At the rev-vdW-DF2 level, SiCl₄* → SiCl₃* + Cl* on O-precovered, Si-terminated Mo₃Si(110) (8.9 O/nm²) (supercell area of 1.35 nm²) (remark: this method missed its lab check on clean surfaces' barriers; the layer has a lower arrangement that the search missed; the layer rearranges into a higher form than its reference, and a lower one may exist; the clean surface's value is doubtful) shows a transition-state destabilisation relative to the clean surface, both energies referenced to the gas (positive = less stable) of 0.96 eV.
At the rev-vdW-DF2 level, the reaction Co(iPr-dad)2* → Co(iPr-dad)* + iPr-dad* on Si-terminated CoSi2(111) precovered with 2.0 N(CH3)2 per nm² (1.49 nm² cell, iPr-dad: 1,4-diisopropyl-1,4-diazabutadiene) (remark: this method missed its lab check on clean surfaces' barriers; the barrier may be too high, as the path starts above the reactants' lowest state; DFT didn't follow the whole path; it binds differently on the clean surface) shows a transition-state destabilisation relative to the clean surface, both energies referenced to the gas (positive = less stable) of 1.41 eV.
According to rev-vdW-DF2, the reaction Ru(Me-amd)2(CO)2* → Ru(Me-amd)(CO)2* + Me-amd* on Ru(0001) precovered with 15.7 Zn per nm² (1.59 nm² cell, Me-amd: N,N'-dimethylacetamidinate) (remark: this method missed its lab check on clean surfaces' barriers; the clean surface was searched harder than the layer; DFT didn't follow the whole path; it binds differently on the clean surface) has a transition-state destabilisation relative to the clean surface, both energies referenced to the gas (positive = less stable) of 4.35 eV.
At the RPBE//rev-vdW-DF2 level, the reaction Ir(EtCp)(cod)* → Ir(EtCp)* + cod* on Ir(111) precovered with 1.2 (EtCp) per nm² (1.61 nm² cell, cod: 1,5-cyclooctadiene) (remark: a lower path, on which other bonds change too, may exist; DFT didn't follow the whole path; it binds differently on the clean surface; the clean surface's value is doubtful) shows a transition-state destabilisation relative to the clean surface, both energies referenced to the gas (positive = less stable) of 0.62 eV.
According to optB88-vdW//rev-vdW-DF2, the reaction Mo((CH3)3CN)2(N(CH3)2)2* + O* → Mo((CH3)3CN)2(CH3NCH2)(N(CH3)2)* + OH* on Mo(321) precovered with 7.8 O per nm² (1.67 nm² cell) (remark: the same calculation in rev-vdW-DF2 missed its lab check on clean surfaces' barriers; the layer rearranges into a higher form than its reference, and a lower one may exist; the clean surface's cell may differ in width; the clean surface's value is doubtful) has a transition-state destabilisation relative to the clean surface, both energies referenced to the gas (positive = less stable) of 2.87 eV.
According to r2SCAN+rVV10//rev-vdW-DF2, the reaction SiH₃Cl* → SiH₃* + Cl* on Ni/Si-terminated NiSi(111) precovered with 6.9 Cl per nm² (supercell area of 1.16 nm²) (remark: the same calculation in rev-vdW-DF2 missed its lab check on clean surfaces' barriers; the surface itself rearranges; the layer rearranges into a higher form than its reference, and a lower one may exist; the clean surface was searched harder than the layer; DFT didn't follow the whole path; it binds differently on the clean surface) has a transition-state destabilisation relative to the clean surface, both energies referenced to the gas (positive = less stable) of 0.91 eV.
At the RPBE//rev-vdW-DF2 level, the reaction Rh(C2H4)2(acac)* + O* → Rh(C2H4)2* + CH3C(O)2CHC(CH3)O* on Rh(211) precovered with 7.9 O per nm² (1.78 nm² cell, acac: acetylacetonate) (remark: the barrier may be too high, as the path starts above the reactants' lowest state; only an estimate, as no saddle converged; it binds differently on the clean surface; the clean surface's cell may differ in width; the clean surface's value is doubtful) shows a transition-state destabilisation relative to the clean surface, both energies referenced to the gas (positive = less stable) of 4.38 eV.
According to optB88-vdW//rev-vdW-DF2, the reaction Co(iPr-amd)2* → Co(CH3CH(CH2)NC(CH3)NCH(CH3)CH3)(iPr-amd)* + H* on Co/Si-terminated CoSi(100) precovered with 14.1 Si per nm² (1.56 nm² cell, iPr-amd: N,N'-diisopropylacetamidinate) (remark: the same calculation in rev-vdW-DF2 missed its lab check on clean surfaces' barriers; the surface itself rearranges; the clean surface was searched harder than the layer; DFT didn't follow the whole path; it binds differently on the clean surface) has a transition-state destabilisation relative to the clean surface, both energies referenced to the gas (positive = less stable) of 3.40 eV.
At the r2SCAN+rVV10//rev-vdW-DF2 level, the dissociation of adsorbed AlH(CH₃)₂ into adsorbed AlH(CH₃) and CH₃ on the Al/Ni-terminated NiAl(110) surface bearing 2.4 acetylacetonate (acac) per nm² (1.64 nm² cell, acac: acetylacetonate) (remark: the same calculation in rev-vdW-DF2 missed its lab check on clean surfaces' barriers; the clean surface's cell may differ in width) shows a transition-state destabilisation relative to the clean surface, both energies referenced to the gas (positive = less stable) of 0.20 eV.
According to RPBE//rev-vdW-DF2, the surface reaction Si₂Cl₆(ad) → SiCl₂SiCl₃(ad) + Cl(ad) on the Si termination of tetragonal MoSi₂(112) in the presence of preadsorbed Si (16.9 atoms per nm²) (supercell area of 1.24 nm²) (remark: the layer has a lower arrangement that the search missed; the surface itself rearranges; counts from the reactant's rearranged layer; DFT didn't follow the whole path; the clean surface's value is doubtful) has a transition-state destabilisation relative to the clean surface, both energies referenced to the gas (positive = less stable) of 0.08 eV.
At the r2SCAN+rVV10//rev-vdW-DF2 level, the reaction SiH3CH3* → CH3* + SiH3* on Si-terminated PtSi(011) (axes b < a < c) precovered with 17.7 Pt per nm² (1.58 nm² cell) (remark: the same calculation in rev-vdW-DF2 missed its lab check on clean surfaces' barriers; only an estimate, as no saddle converged; it binds differently on the clean surface) shows a transition-state destabilisation relative to the clean surface, both energies referenced to the gas (positive = less stable) of -0.83 eV.
According to optB88-vdW//rev-vdW-DF2, the reaction SiH2Cl2* → SiH2Cl* + Cl* on Si-terminated tetragonal WSi2(112) precovered with 18.5 W per nm² (1.24 nm² cell) (remark: the same calculation in rev-vdW-DF2 missed its lab check on clean surfaces' barriers; the layer is metastable; only an estimate, as no saddle converged; it binds differently on the clean surface; further bonds break past the saddle) has a transition-state destabilisation relative to the clean surface, both energies referenced to the gas (positive = less stable) of -3.71 eV.
At the RPBE//rev-vdW-DF2 level, the reaction Ru(C6H6)(chd)* → Ru(chd)* + C6H6* on Al-terminated RuAl(100) precovered with 6.2 CH3 per nm² (1.61 nm² cell, chd: 1,3-cyclohexadiene) (remark: the clean surface's value is doubtful) shows a transition-state destabilisation relative to the clean surface, both energies referenced to the gas (positive = less stable) of 1.55 eV.
At the rev-vdW-DF2 level, the reaction Al(CH3)2Cl* → Al(CH3)2* + Cl* on Al-terminated θ-CuAl2(001) precovered with 2.2 Me-amd per nm² (1.83 nm² cell, Me-amd: N,N'-dimethylacetamidinate) (remark: this method missed its lab check on clean surfaces' barriers; the layer has a lower arrangement that the search missed; counts from the reactant's rearranged layer; the top may be too high, as its layer is in a higher form than the reactant's; the clean surface's cell may differ in width) shows a transition-state destabilisation relative to the clean surface, both energies referenced to the gas (positive = less stable) of -0.17 eV.
At the optB88-vdW//rev-vdW-DF2 level, Al(C₂H₅)₃* → Al(C₂H₅)₂* + C₂H₅* on Al-terminated Al₃Ta(110) with 7.2 CH₃ nm⁻² preadsorbed (supercell area of 1.4 nm²) (remark: the same calculation in rev-vdW-DF2 missed its lab check on clean surfaces' barriers; the layer has a lower arrangement that the search missed; only an estimate, as no saddle converged; it binds differently on the clean surface; the clean surface's value is doubtful) shows a transition-state destabilisation relative to the clean surface, both energies referenced to the gas (positive = less stable) of 2.31 eV.
According to RPBE//rev-vdW-DF2, the reaction Rh(Me-amd)(CO)* → Rh(Me-amd)* + CO* on Si-terminated MnP-type RhSi(011) (axes b < a < c) precovered with 15.2 Si per nm² (1.58 nm² cell, Me-amd: N,N'-dimethylacetamidinate) (remark: the barrier may be far too high, as the path may not begin at the reactant's lowest pose; the surface itself rearranges) has a transition-state destabilisation relative to the clean surface, both energies referenced to the gas (positive = less stable) of -1.07 eV.